Simulation summary

gaseous VOCl2 by ωB97M-V//ωB97X-D3(BJ) => spin multiplicity M of the ground electronic state 2
β-Si3N4(0001) with 6.0 OH and 6.0 NH per nm², MoO2Cl2 adsorbed on a full inhibitor layer of bis(dimethylamino)dimethylsilane (bound by SiMe2(NMe2)2 + H* → SiC4H12N* + C2H7N; 2.0 per nm²), less one molecule per cell,, 1.50 nm² cell by optB88-vdW//r2SCAN+rVV10 (remark: not checked against measurements; the slab has a lower form) => energy of molecular adsorption, with negative values meaning bound -0.98 eV
NiCp2 adsorbed on amorphous Al2O3 with 7.2 OH per nm², coverage 0.90 per nm², intact by r2SCAN+rVV10 (remark: not checked against measurements; one small patch, and a learned potential made the glass; the surface is metastable, as it has a lower form) => adsorption energy (negative if bound) -0.86 eV
cleavage of surface-bound SiBr into bromine and silicon adatoms on the Si-terminated (111) face of TiSi2 in the C54 structure by RPBE//rev-vdW-DF2 (remark: not checked against measurements; the surface itself rearranges) => energy change of the surface reaction, each species adsorbed on its own -0.06 eV
a-InGaZnO4, In atom (bonded to 5 O; to 6 O without the defect; 2.54 Å from the defect) at an O vacancy holding one H (charge +1; as H on metal; the missing O was bonded to 3 In and 1 Zn; nearest metals Zn at 1.8 Å, In at 2.2 Å, In at 2.3 Å, In at 2.5 Å and Zn at 3.0 Å) by r2SCAN meta-GGA (remark: not checked against measurements; a learned potential made the glass; without the cell's charged background, about 0.2 eV higher per unit of positive charge; with the core hole its sign may differ) => initial-state In 1s binding energy relative to the average for indium in the defect-free film 0.28 eV, initial-state chemical shift of the In 1s XPS binding energy from the same atom's defect-free value 0.26 eV
anatase TiO2 with 2 Dy for Ti and 1 O vacancy in 16 formula units, lowest arrangement found, stress-free, space group P1, the ideal anatase cell's axes a ≤ b by PBEsol on r2SCAN+rVV10 geometries (remark: not checked against measurements; the anatase cell is probably only metastable) => mean Born effective charge Z*_aa of Ti 6.22 e, ⟨Z*_bb⟩ of Ti 5.84 e, average Born effective charge of Ti along the c axis 5.35 e, mean Born effective charge Z*_aa of Dy 4.29 e, ⟨Z*_bb⟩ of Dy 3.92 e, average Born effective charge of Dy along the c axis 4.41 e
α-cristobalite SiO2 (101) with silanol number α_OH = 4.9 nm⁻² (single silanols), O atom (in C6H21HfN3O4Ta; bonded to Ta and Hf) of the adsorbed product of the step Ta-O-H* + Hf(NMe2)4 → Ta-O-Hf(NMe2)3* + HNMe2 (earlier: TaCl5 binds at O-H and loses Cl as HCl, then H2O replaces the grafted group's Cl with OH, releasing HCl (four times)), coverage 0.61 per nm² by r2SCAN+rVV10 (remark: the product may have lower forms) => O–Ta bond length 1.83 angstrom, O–Hf bond length 2.02 angstrom, vertical offset Δz from the highest non-H atom of the pre-adsorption surface 2.6 angstrom
interstitial H near the interface of amorphous Al2O3 on β-Ga2O3(-201), 4.0 Å into the β-Ga2O3 from interface 2, bonded to 1 O at charge +1, bonded to 2 Ga at charge -1, Fermi level at the VBM of β-Ga2O3, against H2 molecules by HISS (remark: one site in one model; not checked against measurements) => E^f (q = +1) -3.96 eV, E^f (q = -1) 6.18 eV
polar orthorhombic (Pca21) HfO2 with Al on 6.25% of the cation sites and Nb on 6.25% of the cation sites, stress-free, one quasi-random Hf28Al2Nb2O64 cell by r2SCAN+rVV10 => O effective coordination number 3.3, mean bond distance of O to its bonded neighbours 2.105 angstrom
(Ba, F) co-doped anatase TiO2 (1 Ba_Ti + 2 F_O in 16 f.u.), lowest arrangement found, stress-free by HSE06 on r2SCAN+rVV10 geometries (remark: the same calculation in r2SCAN+rVV10 missed its lab check; the rutile cell is partly reconstructed; the rutile cell can't hold a distortion that may lower it; these methods wrongly put other TiO2 phases below rutile) => E − E_rutile -209.2 meV per formula unit
B4 ZnO, Pt in an interstitial position, in the growth that favours it most, with chemical potentials relative to the elements of 0 eV for Pt by r2SCAN with HSE06 band edges (remark: a lower state may be missing; not checked against measurements) => formation energy E_f of the defect with charge +2 for a Fermi level at the top of the valence band 2.07 eV, E_form (E_F at midgap) 4.62 eV
Al0.75Sc0.25N:Hf with compensating cation vacancies, layered hexagonal with the layers fixed flat, cation-site fractions 12.5% Hf and 4.17% vacant, stress-free, one quasi-random Al28Sc12Hf6N48 cell by r2SCAN+rVV10 => N effective coordination number 4.2, mean bond distance of N to its bonded neighbours 2.012 angstrom